Formula; Space group; System; Method; Remark; Result
silicon; -; defect pair of an Au substitutional and the F interstitial (Au_Si–F_i), charge 0, C1 symmetry, local vibrational mode: the only one found about its light atoms, mainly a stretch of Si-F; HSE06 at r²SCAN's lattice; "the ground state's spin is unsure; further local modes may be missing"; harmonic frequency calculated in the 64-atom host supercell with one k-point 828 cm^-1
α-cristobalite SiO2(101) with 4.9 Q³ silanols/nm²; -; "Si atom (in C6H15O3Si; bonded to 3 O, and to O of the surface) of the adsorbed product of the step O-H* + Si(OEt)4 → O-Si(OEt)3* + EtOH, surface coverage 0.61 nm⁻²"; PBEsol ΔSCF on r²SCAN+rVV10 geometries; "not checked against measurements; the product may have lower forms"; core-level Si 2p3/2 binding-energy shift (relative to Si bonded to 4 O in gaseous Si(OEt)4) 0.72 eV
gas-phase dissociative ionization e⁻ + CoCl2(NMe3) → CoCl(NMe3)⁺ + Cl + 2 e⁻; -; -; ωB97M-V//ωB97X-D3(BJ); not checked against measurements; thermodynamic energy threshold E_thr at 0 K 10.79 eV
amorphous TiO2 with 4.1 OH per 100 Å² of surface; -; reaction Mo(CO)6 → Mo(CO)5* + CO, cell footprint 1.46 nm²; HSE06-D3(BJ)//r²SCAN+rVV10; "r2SCAN+rVV10 missed its lab check on barriers; one patch of a glass that a learned potential made"; "energy barrier with respect to the adsorbed state 1.38 eV; transition-state energy relative to the separated reactants 0.46 eV"
fluorinated m-HfO2(-111) with 18.3 F/nm²; -; ligand transfer F* + Hhfac → hfac* + HF, which hands hfac to a top Hf atom (originally bonded to 5 F and 3 O), simulation cell with a 1.31 nm² cross-section parallel to the surface; HSE06-D3(BJ)//r²SCAN+rVV10; "not checked against measurements; the starting site has a lower form; the surface is metastable, as it has a lower form"; "reactant adsorption energy before reaction (negative means binding) -0.79 eV; energy of reaction between the separated reactants and the separated products -0.22 eV; ΔE_rxn (separated reactants → adsorbed products, before desorption) -0.21 eV"
Ir; Fm-3m; F migration by the interstitial mechanism, under 1 bar of F2, as if the solution stayed dilute and no compound formed; r²SCAN+rVV10 + harmonic transition-state theory on rescaled r²SCAN geometries and vibrations; not checked against measurements; "log10 permeability in atoms/(m·s) at 100 °C -58.4; log10 permeability in atoms/(m·s) at 400 °C -24.2; log10 permeability in atoms/(m·s) at 800 °C -8.2"
gaseous IrCl3Br; -; name: bromotrichloroiridium; PBE0-D3(BJ)//ωB97X-D3(BJ); "not checked against measurements; a ground state's spin is unsure"; "ionisation energy (vertical) 10.08 eV; adiabatic ionisation potential (AIP) 9.13 eV; electron affinity (vertical) 4.17 eV; electron affinity (adiabatic) 4.38 eV"
lone Cu atom adsorbed on Ru(0001) with both in-plane lattice constants expanded by 1.5%; -; -; PBEsol; not checked against measurements; E_d (hopping, easiest direction) 0.139 eV
interstitial H atom in the vicinity of the a-HfO2/a-InGaZnO4 interface; -; z = 1.9 Å into a-InGaZnO4 (z = 0 at interface 1), nearest bonded atoms 1 O at q = +1 and 1 O at q = -1; HSE06; "one site in one model; the H stays a proton, with its electrons on the stack's own atoms"; "net magnetic moment (spin only) in charge state -1 0.00 μ_B; shortest bond length of the H atom, to O, charge state -1 1.014 Å; q_IAO(H), charge state -1 0.36 e"
amorphous Si2N2O with surface coverages of 1.7 nm⁻² for NH2, 3.4 nm⁻² for OH and 3.4 nm⁻² for NH; -; reaction N-H* + GeCl4 → N-GeCl3* + HCl, 1.18 nm² supercell, gas pressure 10 Pa; transition-state theory on ωB97M-V//r²SCAN+rVV10; "r2SCAN+rVV10 missed its lab check on sticking probabilities; its edge-sharing tetrahedra may be unusually reactive; one patch of a glass that a learned potential made; the slab has a lower form"; "log10 of the back-reaction rate constant in s⁻¹ at 250 °C 6.1; log10 of the probability of reaction per gas-surface collision at 250 °C -6.3"
bare Cu(111) surface; -; "reaction HfI4 → HfI3* + I* at a full inhibitor layer of butanethiol (bound by BuSH → C4H9S* + ½ H2; 6.1 per nm²), 1.48 nm² supercell, gas pressure 10 Pa"; transition-state theory on r²SCAN+rVV10; "not checked against measurements; a higher saddle may lie on the way; an inhibitor lifts off the surface, over an unknown barrier; an unconfirmed saddle; includes a rearrangement of the surface; the inhibitors move aside, over an unknown barrier; with estimated vibrations"; "E_a(from adsorbed state, 250 °C) in the Arrhenius rate law 1.96 eV; log10(A / s⁻¹) for the reaction from the adsorbed state at 250 °C 12.7; log10(k/s⁻¹) from the adsorbed state at 250 °C -6.2; log10 of the probability of reaction per gas-surface collision at 250 °C -21.4"
the reaction TiHBr3* + H* → TiBr3* + H2* on Al-terminated γ-TiAl(110); -; -; r²SCAN+rVV10//rev-vdW-DF2; "the same calculation in rev-vdW-DF2 missed its lab check; the saddle is only one stage's, and another may be higher; a lower path, on which other bonds change too, may exist; DFT didn't follow the whole path; the slab's lower magnetic state isn't used"; activation energy relative to the separately adsorbed reactants 1.54 eV
Si dangling orbital (•Si≡Ge2O) in the near-interface region of HfO2/SiO2 on (001)-oriented Si0.75Ge0.25 strained to the Si lattice; -; 0.4 Å into the Si0.75Ge0.25 from interface 4, the lower (001) face of Si0.75Ge0.25 against SiO2, total charge 0, reaction: Si-H + H′2 → Si-H′ + HH′; r2SCAN; "one path at one site in one model; the same calculation in HSE06 missed its lab check"; "transition-state energy E_TS referenced to the isolated neutral passivated dangling bond and H2(g) 2.17 eV; E_FS relative to isolated neutral passivated site + H2(g) -0.17 eV"
elementary step CH3CN* → CH2CN* + H* at the Al/Co-terminated (110) surface of CoAl; -; -; rev-vdW-DF2; -; "r(C···H) of the scissile bond in the transition structure 1.57 Å; magnitude of the TS imaginary frequency with the slab atoms held fixed 929 cm^-1; Bader charge on the adsorbate in the transition state (net) -1.41 e; ΔE_ZPE‡ for the forward reaction -0.17 eV"
Σ41 (443)[1-10] symmetric tilt grain boundary in bcc Mo; -; -; r2SCAN; -; maximum interstitial hole radius (hole center to nearest nucleus) 2.14 Å
acetic acid adsorbed on bare W(110); -; coverage 0.88 per nm², intact; r²SCAN+rVV10; at best metastable, as a reacted form is lower in r2SCAN+rVV10; "adsorbate net charge from Bader analysis -1.06 e; adsorbate-induced work-function shift, Δφ -0.65 eV"
amorphous InGaZnO4 of low density (5.24 g/cm³); -; "O atom (bonded to 1 Ga and 2 Zn; 3.05 Å from the defect) at interstitial H (charge -1; as a hydroxyl; nearest metals Zn at 2.5 Å, In at 2.7 Å, Zn at 2.7 Å, Ga at 3.0 Å and Zn at 3.2 Å)"; LAK on r²SCAN geometries; "such values missed their lab check; a learned potential made the glass; metals trap two of the electrons, and in HSE06 such forms are almost never as stable as charge +1; includes a lasting rearrangement of the glass; the sign means little, as η is near 1"; C_Q (e²qQ/h) of ¹⁷O 4.48 MHz
zirconium oxide Zr3O; R32, rhombohedral; crystal structure from r2SCAN; PBEsol; -; "areal ballistic conductance for transport normal to the (0001) plane 0.262 ×10¹⁵ S/m²; areal ballistic conductance for transport normal to the (10-10) plane 0.163 ×10¹⁵ S/m²; areal ballistic conductance for transport normal to the (11-20) plane 0.162 ×10¹⁵ S/m²; areal ballistic conductance for transport normal to the (10-11) plane 0.166 ×10¹⁵ S/m²"
reaction Rh(acac)(cod)* → Rh(cyclo[CH2CH2CHCHCH2CHCHCH])(acac)* + H* on Rh(111) precovered with 10.2 Si per nm²; -; 1.57 nm² cell, acac: acetylacetonate, cod: 1,5-cyclooctadiene; harmonic transition-state theory on rev-vdW-DF2; "this method missed its lab check on clean surfaces' barriers; a bond is so stretched that an adsorbate may be little more than its pieces; an adsorbed state may be short-lived; the barrier may be far too high, as the path may not begin at the reactant's lowest pose; the surface itself rearranges; only an estimate, as no saddle converged; may be too fast, as any rise to the separated fragments isn't counted"; "log10 of the rate constant of the forward reaction in s⁻¹ at 200 °C 0.6; log10 of the rate constant of the forward reaction in s⁻¹ at 300 °C 2.8; log10 of the rate constant of the forward reaction in s⁻¹ at 400 °C 4.3"
magnesium oxide; -; Zn interstitial (Zn_i), q = +2, defect density 1×10²⁰ cm⁻³, without phonon-carrier scattering; HSE06 (partly with r²SCAN force constants) + T-matrix and Boltzmann transport; "the same calculation in r2SCAN missed its lab check on dopants that give free carriers; the defect's scattering is probably a little low"; "κ_lat(200 K) 41.5 W m⁻¹ K⁻¹; κ_lat(400 K) 25.4 W m⁻¹ K⁻¹; κ_lat(600 K) 18.0 W m⁻¹ K⁻¹"
the gas-phase silylation ZnCl2 + SiHCl3 → Zn(SiCl3)Cl + HCl; -; -; transition-state theory with Eckart tunneling on ωB97M-V//ωB97X-D3(BJ); not checked against measurements; "log10 rate constant (cm3 molecule-1 s-1, 100 °C, high-P limit) -38.6; log10 rate constant (cm3 molecule-1 s-1, 200 °C, high-P limit) -33.1; log10 rate constant (cm3 molecule-1 s-1, 300 °C, high-P limit) -29.5; log10 rate constant (cm3 molecule-1 s-1, 400 °C, high-P limit) -27.0"
Sr4Ti3O10 in the Ruddlesden-Popper structure; -; (001) film at 0% biaxial strain, space group Cmce, the ideal Ruddlesden-Popper cell's axes a ≤ b; r²SCAN+rVV10; "not checked against measurements; its symmetry isn't settled"; "a 3.893 Å; lattice constant b 3.893 Å; cell parameter along the c axis 28.077 Å; V per formula unit 212.79 Å^3; average bond angle at the anions bridging octahedra 178.3 deg"
ZnO:Ti (P63mc, [Ti] = 1.2×10²¹ cm⁻³, 2.78% of Zn sites); -; periodic charge-neutral doping, pristine r2SCAN lattice constants, SOC not included; LAK on r²SCAN geometries; not checked against measurements; "energy shift of the top of the valence band on doping, with the cores of the host atoms lined up -0.008 eV; unfolded spectral weight of the valence band maximum 81 %; projection of the VBM state onto Ti 0.1 %; CBM shift upon doping, with host-core alignment -0.015 eV; unfolded weight at the conduction band edge E_c 98 %; Ti contribution to the conduction band minimum 0.9 %"
aqueous conversion of [Zr(C2O4)(OH)2(H2O)3] (pentagonal bipyramidal, singlet, ligand bound by 2 carboxyl O) to [Zr(C2O4)(OH)2(H2O)4] (dodecahedral, singlet, ligand bound by 2 carboxyl O); -; "balanced by liquid water; ligand, in any protonation state: oxalate"; LC-ωPBE-D3(BJ)/SMD//B3LYP-D4 with no outer waters; not checked against measurements; change in standard Gibbs free energy at 25 °C 26.3 kJ/mol